Computed values

Within GGA-PBEsol, Rh substituting for vanadium in palmierite-type barium orthovanadate (sublattice concentration 1/4) is found to have a ΔE_sub of 8.66 eV.